Calculated properties

mBEEF gives the (100) PtPd$_{3}$ surface in I4/mmm, tetragonal (7.8 Å film) a DOS within ~0.2 eV of E$_{F}$ of 1.720 states/eV per atom.
DFT (PBEsol) predicts that the (001) surface of NaRuBi2O6 in P21/c (12.0 Å film) (remark: not the ground state) has a vacuum work function of 4.1 eV.
vdW-DF2 gives the point defect Sn$_{Ga}$ in Hf$_{2}$Cu$_{2}$Ga in P4/mbm, tetragonal (1 in 6) a DOS within ~0.4 eV of E$_{F}$ of 0.618 states/eV per atom.
HSE06 hybrid DFT predicts that the point defect In$_{Au}^{0}$ in Au$_{3}$In in Pm$\bar{3}$m, cubic (32-atom cell, Au-rich) (remark: doubtful: it includes the strain energy of another functional's geometry) has a ΔE$_{f}$ of 0.7 eV.